Compound & Symmetry & Case & Functional & ²⁷Al quadrupolar coupling constant [MHz] & Local spin population from Voronoi analysis [electrons] \\
\hline
AlN & - & gallium replacing aluminum neighboring the nitrogen self-interstitial, charge +2, spin 1/2, about C1 symmetry, nucleus: Al with 5 N at 1.85 to 2.27 Å, 1.94 Å from the atom with the most spin & r2SCAN on HSE06 geometries & 16.7 & 0.011 \\
α-Al$_{2}$O$_{3}$ & R-3c & carbon replacing oxygen neighboring yttrium replacing aluminum, charge 0, spin 1, about C1 symmetry, nucleus: Al with 5 O at 1.86 to 1.99 Å and 1 C at 1.96 Å, 1.96 Å from the atom with the most spin & DD-PBE0 on HSE06 geometries & -8.76 & 0.046 \\